Simulation summary

r2SCAN+rVV10 gives 3-atom Ir cluster on α-cristobalite SiO₂(101) with 4.9 Cl per 100 Å² (putative global minimum, unreacted with the surface) (remark: this method missed its lab check; rests on an intact structure that is metastable against reacting with the surface) an E_b/n relative to isolated adatoms (positive = attractive) of 1.70 eV, an energy per atom above the bulk-metal reference of 4.28 eV and an average binding energy per atom of the supported cluster, free-atom reference (positive = bound) of 3.30 eV.

PBEsol gives a 3-atom Ir cluster on Ta(110) (lowest form found, unreacted with the surface) (remark: the same calculation in r2SCAN+rVV10 missed its lab check) an E_b/n relative to isolated adatoms (positive = attractive) of -0.09 eV, a dissociation energy for loss of one atom as an isolated adatom of 0.00 eV, an energy per atom above the bulk-metal reference of -0.48 eV and an average binding energy per atom of the supported cluster, free-atom reference (positive = bound) of 8.86 eV.

r2SCAN+rVV10 predicts that Co_3 cluster on monolayer WSe₂ (putative global minimum, unreacted with the surface) (remark: this method missed its lab check; rests on an intact structure that is metastable against reacting with the surface) has an E_b/n relative to isolated adatoms (positive = attractive) of 0.60 eV and an average binding energy per atom of the supported cluster, free-atom reference (positive = bound) of 2.31 eV.

r2SCAN+rVV10 gives a 2-atom Ru cluster on W(110), with half a layer of O in threefold hollows (2×1) (lowest form found, including any reaction with the surface) (remark: this method missed its lab check; it reacts with the surface, and a lower structure may well be missing) an E_b/n relative to isolated adatoms (positive = attractive) of 0.25 eV, an energy per atom above the bulk-metal reference of 1.45 eV and an average binding energy per atom of the supported cluster, free-atom reference (positive = bound) of 5.22 eV.

rev-vdW-DF2 predicts that Ni3 supported on H-capped Si(111), with a single H atom per top-layer Si atom (lowest-energy isomer located, incl. any surface reaction) (remark: the same calculation in r2SCAN+rVV10 missed its lab check; an atom lies within the surface; includes the cost of raising sunken adatoms to the surface; it reacts with the surface, and a lower structure may well be missing) has an E_b/n relative to isolated adatoms (positive = attractive) of 0.06 eV.

rev-vdW-DF2 gives Ru_5 cluster on monolayer MoS₂ (putative global minimum, unreacted with the surface) (remark: the same calculation in r2SCAN+rVV10 missed its lab check) an E_b/n relative to isolated adatoms (positive = attractive) of 1.34 eV, a dissociation energy for loss of one atom as an isolated adatom of 1.60 eV, an energy per atom above the bulk-metal reference of 2.63 eV and an average binding energy per atom of the supported cluster, free-atom reference (positive = bound) of 4.53 eV.

PBEsol gives Ir_5 cluster on the clean α-Al₂O₃(0001) surface (putative global minimum, unreacted with the surface) (remark: the same calculation in r2SCAN+rVV10 missed its lab check) an E_b/n relative to isolated adatoms (positive = attractive) of 2.92 eV, a dissociation energy for loss of one atom as an isolated adatom of 3.49 eV, an energy per atom above the bulk-metal reference of 2.94 eV, an average binding energy per atom of the supported cluster, free-atom reference (positive = bound) of 5.44 eV and a fragmentation energy into adsorbed clusters of 3 and 2 atoms of 4.09 eV.

r2SCAN+rVV10 gives a supported Al_3 cluster on θ-TaN(0001) terminated by a complete NH layer at the next N positions (putative global minimum, unreacted with the surface) (remark: this method missed its lab check; the program warned about an electronic state; the slab's magnetism may be an artefact; an idealized termination) an E_b/n relative to isolated adatoms (positive = attractive) of -0.61 eV, a dissociation energy for loss of one atom as an isolated adatom of -1.13 eV, an energy per atom above the bulk-metal reference of 0.35 eV and an average binding energy per atom of the supported cluster, free-atom reference (positive = bound) of 3.39 eV.